AgPdInO4 (space group Imma); DFT (r2SCAN); rms displacement of In along the a axis at 298 K 0.087 Å; RMS atomic displacement (In, b axis, 298 K) 0.077 Å; rms vibrational amplitude of indium in the c direction at 298 K 0.080 Å; rms displacement of O along the a axis at 298 K 0.082 Å; RMS atomic displacement (O, b axis, 298 K) 0.085 Å; rms vibrational amplitude of oxygen in the c direction at 298 K 0.083 Å
FeV2O4 (space group I41/a); r²SCAN+U; rms vibrational amplitude of iron along a single axis at T = 298 K 0.085 Å; rms vibrational amplitude of vanadium along a single axis at T = 298 K 0.066 Å; rms vibrational amplitude of oxygen along a single axis at T = 298 K 0.075 Å
monoclinic Fe(TeO3)F (space group P21/c), 600 K; r²SCAN+U; median free path of the heat carriers 21 nm; median velocity of the phonons responsible for heat conduction 2.5 km/s; median τph (heat carriers) 6.9 ps
trigonal Mn2PdO6 (space group P-31m), 600 K; r²SCAN+U+rVV10; third-order anharmonic force in classically sampled thermal configurations as a percent of the harmonic force 18; Γ_4ph as a percentage of Γ_total for heat-carrying phonons 7; percent of lattice heat conduction due to interband phonon tunneling 1
monazite-type bismuth orthoarsenate, electron carriers; HSE06+SOC; thermopower S with 1e+18 carriers/cm³ at 900 K -715 μV/K; thermopower S with 1e+19 carriers/cm³ at 900 K -517 μV/K; thermopower S with 1e+20 carriers/cm³ at 900 K -320 μV/K; thermopower S with 1e+21 carriers/cm³ at 900 K -134 μV/K
monoclinic ZrGeF6 (space group P2/c); r²SCAN and r²SCAN+rVV10; highest longitudinal-optic (LO) polar mode frequency 615 cm^-1
chalcopyrite ZnSnN2 (space group I-42d); DFT (r2SCAN); rms vibrational amplitude of zinc in the c direction at 298 K 0.080 Å; rms displacement of Zn perpendicular to c at 298 K 0.077 Å; rms vibrational amplitude of tin in the c direction at 298 K 0.065 Å; rms displacement of Sn perpendicular to c at 298 K 0.066 Å; rms vibrational amplitude of nitrogen in the c direction at 298 K 0.074 Å; rms displacement of N perpendicular to c at 298 K 0.073 Å
Zr(SeO3)2 (space group P21/c); DFT (r2SCAN); energy above hull (E_hull) 0.0 meV atom⁻¹; crystal binding energy relative to isolated atoms 4.87 eV atom⁻¹; density ρ 4.00 g/cc [observed: Zr(SeO3)2 (phase not stated): density = 4.3 g/cm³]
hexagonal VWSe2S2 (space group P-6m2); r²SCAN+rVV10 (remark: without LO-TO splitting); ω_max(Γ) 427 cm^-1
monoclinic Cs2IrTe3O12 (space group C2/m), 300 K; DFT (r2SCAN); upper cut-off frequency enclosing 50% of the integrated spectral thermal conductivity κ(ω) 46 cm^-1; upper cut-off frequency enclosing 90% of the integrated spectral thermal conductivity κ(ω) 176 cm^-1
Ba3Mg2Cu2P4 (space group P-3m1), at 300 K; DFT (r2SCAN); κL ∥ a (within one 100 nm grain) 2.3 W/(m·K); lattice thermal conductivity κL of an individual 100 nm crystallite along the b axis 2.3 W/(m·K); lattice thermal conductivity along the c axis within a single 100 nm grain 1.4 W/(m·K)
cubic PtGeTe (space group P213); DFT (r2SCAN); rms vibrational amplitude of platinum along a single axis at T = 0 K 0.028 Å; rms vibrational amplitude of germanium along a single axis at T = 0 K 0.038 Å; rms vibrational amplitude of tellurium along a single axis at T = 0 K 0.032 Å